First-principles data

| Formula | Space group | Case | Theory | Remark | Defect formation enthalpy ΔH_f [eV] |
|---|---|---|---|---|---|
| Y3SeS2 | P-3m1 | neutral Y vacancy (next to 6 S), 24-atom cell, from the pure elements | MS-B86bl | doubtful: it includes the strain energy of another functional's geometry | 0.8 |
| Ba2LaFe3O9 | P-3m1 | neutral O vacancy (site 2 of 2), 45-atom cell, from the pure elements | PBEsol | - | 2.4 |
| In3PAs2 | P21 | neutral In vacancy (site 2 of 3), 24-atom cell, from the pure elements | r²SCAN+D3(BJ)-ATM | - | 4.3 |
| BiCaIn₂ | P4/mmm, tetragonal | neutral interstitial Ca, relative to the pure elements, supercell of 32 atoms | r²SCAN+D3(BJ) | doubtful | 0.3 |
| Al₃CuNiPt | P3m1, trigonal | neutral Pt vacancy, relative to the pure elements, supercell of 36 atoms | LDA | doubtful: it includes the strain energy of another functional's geometry | 2.5 |
| Hf₆In₂Pd | P6̄2m, hexagonal | neutral interstitial Hf, relative to the pure elements, supercell of 27 atoms | HSE06 | doubtful: it includes the strain energy of another functional's geometry | 5.2 |
| ScHCl | R-3m | neutral Cl vacancy, 24-atom cell, from the pure elements | optB88-vdW | doubtful: it includes the strain energy of another functional's geometry | 4.5 |
| BiCl₆Cu₂K | P1̄, triclinic | neutral Cl vacancy, relative to the pure elements, supercell of 30 atoms | r2SCAN | - | 2.8 |
| ScGaN2 | R-3m | neutral Sc vacancy, 28-atom cell, from the pure elements | MACE-MPA-0 (machine-learned potential) | - | 5.0 |
| VMoMn4 | F-43m | neutral Mo vacancy, 24-atom cell, from the pure elements | r²SCAN+rVV10 | doubtful: it includes the strain energy of another functional's geometry | 3.8 |
| pyrite-type ruthenium diselenide | - | neutral Se vacancy, Se-rich environment, 24 atoms per supercell | PET-OMat-S (machine-learned potential) | - | 3.3 |
| Mo₄TaW₃ | Pmmm, orthorhombic | neutral Ta vacancy, relative to the pure elements, supercell of 32 atoms | PBEsol | - | 4.5 |